DFT results

r2SCAN predicts that Nd-substituted m-phase Hf₀.₅Zr₀.₅O₂ (P21/c) with a Nd cation fraction of 18.8% and a compensating O-vacancy fraction of 4.69% (stress-free, one quasi-random Hf13Zr13Nd6O61 cell) (remark: a more distorted form of the stress-free monoclinic phase is lower) has a one third of the trace of the static dielectric tensor at fixed strain of 19.3, a lowest principal low-frequency permittivity at constant strain, electronic plus ionic of 16.9, a middle eigenvalue of the static dielectric tensor at fixed strain of 20.0 and a largest principal static relative permittivity ε^S of 21.1.
HSE06-D3(BJ)//r²SCAN+rVV10 gives the reaction O-H* + Ru(EtCp)2 → O-Ru(EtCp)* + EtCpH (Ru(EtCp)2 = bis(ethylcyclopentadienyl)ruthenium) at a full inhibitor layer of (dimethylamino)trimethylsilane (bound by SiMe3(NMe2) + H* → SiC3H9* + C2H7N; 2.8 per nm²), less one molecule per cell, on amorphous SiO₂ with 4.1 OH/nm² (1.45 nm² cell) (remark: not checked against measurements; one patch of a glass that a learned potential made; the slab has a lower form) an E_TS relative to the separated reactants of 2.00 eV, a barrier height measured from the adsorbed state of 2.84 eV, a reaction energy to the adsorbed products, relative to the separated reactants of 0.99 eV and a reaction energy including product desorption, relative to the separated reactants of 2.12 eV.
optB88-vdW//rev-vdW-DF2 predicts that N(CH₃)₂ transfer from adsorbed Al(N(CH₃)₂)F to the Al/Ni-terminated NiAl(110) surface leaving adsorbed AlF (remark: this method puts whole depositions too far uphill) has a reaction energy relative to isolated adsorbed species, without coadsorbate interactions of 0.88 eV.
HSE06 predicts that Be replacing Ga (BeGa) in GaInZnO₄ (R3m) (ordered model, charge -1) (remark: its small supercell probably lowers the symmetry) has a Be self-force constant along the softest principal axis of 9.3 eV/Å², an intermediate principal on-site spring constant k_mid of beryllium of 9.3 eV/Å² and a largest eigenvalue of the on-site force-constant matrix of Be of 14.2 eV/Å².
PBEsol predicts that tetragonal P42/nmc ZrO₂ (clamped to the polar phase's (111) plane at +3% biaxial strain, in its own lowest orientation) (remark: not checked against measurements; the tetragonal cell is distorted, and is tetragonal only on average; the atoms moved further after the cell was relaxed, which leaves some stress) has a computed energy gap of 4.10 eV.
rev-vdW-DF2 gives *MoO₂Br → *MoO₂ + *Br over Mo(321) (remark: this method missed its lab check) an intrinsic activation energy of the surface step, from the adsorbed reactant of 0.08 eV.
LC-ωPBE-D3(BJ)/SMD//B3LYP-D4 predicts that the oxidative reaction of H₂O₂ with the Si–H bond of the silicon model cluster Si(SiH₃)F₂–H in aqueous medium (3 further explicit waters, etchant at 1 mol/L, multistep oxidation) (remark: this method missed its lab check; the change with temperature is unreliable) has a common logarithm of the transition-state theory (TST) rate per bond per second in 1 molar etchant at 80 °C of -5.9.
r²SCAN + Boltzmann transport with a constant mean free path predicts that Lu2Pd2Pb (P4/mbm) (r2SCAN structure) (remark: this method missed its lab check; the bands' parts of the mean Hall coefficient nearly cancel, so unequal scattering could change even its sign) has a 1/(e·abs(mean R_H)) at 295 K of 24.3 ×10²² cm⁻³ and a Hall-effect mobility at 295 K per nm of carrier mean free path of 0.176 cm² V⁻¹ s⁻¹.
r²SCAN + Boltzmann transport with a constant mean free path predicts that YCoGa5 (P4/mmm) (r2SCAN structure) (remark: not checked against measurements) has a three-axis-averaged transverse orbital Δρ/ρ(0) at Bℓ = 100 T nm (ℓ the mean free path) of 1.4 %, a three-axis-averaged transverse orbital Δρ/ρ(0) at Bℓ = 1000 T nm (ℓ the mean free path) of 41 %, a longitudinal orbital magnetoresistance Δρ/ρ at Bℓ = 100 T nm, averaged over three axes of 0.44 % and a longitudinal orbital magnetoresistance Δρ/ρ at Bℓ = 1000 T nm, averaged over three axes of 9.6 %.
ωB97M-V//r²SCAN+rVV10 predicts that HCl on clean anatase TiO₂(001) (coverage 0.78 per nm², reacted: split into Cl (on Ti) and H (on O), 1 Cl-H bond opened) (remark: not checked against measurements; the real surface's reconstruction is left out; other products may be lower) has a reactive adsorption energy from the gas (negative if exothermic) of -2.22 eV.
ωB97X-D3(BJ) predicts that gaseous AlMe2(NMe2)⁻ (doublet, anion of: (dimethylamido)dimethylaluminium) (remark: the ion is at best metastable) has a zero-point vibrational energy of 4.127 eV.
transition-state theory on r²SCAN+rVV10 predicts that the reaction HfCl4 → HfCl3* + Cl* at a full inhibitor layer of ethanethiol (bound by EtSH → C2H5S* + ½ H2; 6.3 per nm²) on clean Ru(0001) (1.57 nm² cell, gas at 10 Pa) (remark: not checked against measurements; a higher saddle may lie on the way; from a constrained structure, not a true saddle; the inhibitors move aside, over an unknown barrier; with estimated vibrations) has a log₁₀ of the net reaction rate per surface site (s⁻¹) at 150 °C, side reactions ignored of -32.5, a log₁₀ of the net reaction rate per surface site (s⁻¹) at 250 °C, side reactions ignored of -26.4 and a log₁₀ of the net reaction rate per surface site (s⁻¹) at 350 °C, side reactions ignored of -22.3.
r²SCAN+rVV10 gives lithium- and hafnium-codoped wurtzite GaN, with 4.17% and 8.33% of cation sites occupied, respectively (stress-free, one quasi-random Ga42Hf4Li2N48 cell) (remark: not checked against measurements) a squared thickness-mode coupling factor k_t² of 3.0 %.
r²SCAN on HSE06 geometries gives P on Si's site in β-Si3N4 (P63/m) (charge 0, spin 1/2, about C1 symmetry, nucleus: Si with 4 N at 1.73 to 1.79 Å, 2.59 Å from the atom with the most spin) (remark: this charge is never the stable one) a N↑ − N↓ in the atom's Voronoi cell of 0.111 electrons.
PBEsol gives polar orthorhombic (Pca21) Hf0.5Zr0.5O2 with Ta on 6.25% of the cation sites and N on 3.12% of the anion sites (stress-free, one quasi-random Hf15Zr15Ta2O62N2 cell, uniform polarization reversal with the polar and spacer layers swapping roles) (remark: not checked against measurements; another path to the same state is lower) an energy barrier to polarisation reversal, ΔE_b of 94.9 meV per formula unit.
scalar-relativistic r²SCAN gives an isolated As⁰–In⁰ atom pair (lowest electronic state found, positive if the In end is positive) an electric dipole moment at an internuclear distance of 1.3 Å of 1.07 D, an electric dipole moment at an internuclear distance of 1.4 Å of 1.43 D, an electric dipole moment at an internuclear distance of 1.5 Å of 1.77 D, an electric dipole moment at an internuclear distance of 1.6 Å of 2.10 D, an electric dipole moment at an internuclear distance of 1.8 Å of 2.68 D and an electric dipole moment at an internuclear distance of 2 Å of 1.40 D.
RPBE//r²SCAN+rVV10 predicts that the removal of one surface atom as LaF3(g) on restructured, hydroxylated h-La₂O₃(0001) surface bearing OH, after uptake of 6.7 HF molecules per nm² (1.20 nm² cell) (remark: not checked against measurements; a rebuilt layer, which a real surface needn't reach; an upper bound) has a lowest removal energy found among the sites, with any ligands supplied by the surface of 3.01 eV.
rev-vdW-DF2 gives the band of the symmetric C-H stretch of CH2 bonded to C and N (the higher in wavenumber of 2 such; one mode per cell) at the reacting site after the step Hf(NEtMe)4 → Hf(NEtMe)3* + NEtMe* on adsorbate-free Si(100) with tilted dimers in a p(2×2) arrangement (1.2 nm² cell) (remark: not checked against measurements; the product may have lower forms) an infrared intensity I_⊥ (per cell, field perpendicular to the surface plane) of 0.7 km/mol.
ωB97M-V//ωB97X-D3(BJ) predicts that the gas-phase dissociation AlBr3(NCMe)⁻ → AlBr3⁻ + MeCN (NCMe: acetonitrile) (remark: not checked against measurements) has a dissociation energy at 0 K of 1.06 eV.
rev-vdW-DF2 gives the reaction Ti(CH3CH(CH3)O)3(CH3C(CH3)O)* → Ti(CH3CH(CH3)O)3* + CH3C(CH3)O* on N/Ti-terminated TiN(100) (remark: this method missed its lab check) an intrinsic activation energy of the surface step, from the adsorbed reactant of 1.61 eV.
ωB97M-V//ωB97X-D3(BJ) gives gaseous C2F3I (name: trifluoroiodoethylene) (remark: not checked against measurements) an EA (adiabatic) of 0.97 eV and a vertical electron detachment energy of the anion of 2.67 eV.
LAK gives Heusler SnNi₂Sc (r2SCAN structure) a Fermi velocity averaged over the Fermi surface of 4.13 ×10⁵ m/s.
r²SCAN+rVV10 gives a shorted capacitor of wurtzite GaN (0001) between Mo-ended MoN(0001) electrodes (8 cation planes thick, NiAs-type MoN strained to fit the film, single domain) (remark: not checked against measurements; an interface reacted; carriers spilled into the film in r2SCAN+rVV10, so barriers and fields reflect a pinned band edge, not the interface) an out-of-plane electric field in the film (negative when opposite to the polarization) of 3.3 MV/cm.
HSE06 gives Cr in an interstitial position (Crᵢ) in zinc-blende BN (remark: a lower state may be missing; less sure for a partly filled d or f shell; a charge may not be stable; the host's gap may be too narrow; this method missed its lab check) a transition level ε(+3/+2) measured from the VBM of 0.10 eV, a transition level ε(+3/+2) measured down from the CBM of 5.69 eV, a transition level ε(0/−2) measured from the VBM of 5.70 eV and a transition level ε(0/−2) measured down from the CBM of 0.09 eV.